{"compound": "4H-silicon carbide", "system": "Si-vacancy-assisted migration of Si-site Sb, path: the lowest for long-range travel, charge -2", "method": "PBEsol", "remark": "not checked against measurements", "E_m [eV]": 2.32}
{"compound": "diffusion of the Co self-interstitial along the Σ11 (113)[1-10] symmetric tilt grain boundary in fluorite CoSi2", "method": "PBEsol", "remark": "not checked against measurements; a path might leave an antisite behind; may depend on the cell's width", "activation energy for migration along [332̄] [eV]": 2.82, "lowest activation energy for migration along the boundary minus that in the bulk [eV]": -0.40, "migration barrier in the easiest direction minus the bulk's, plus the segregation energy [eV]": -0.27}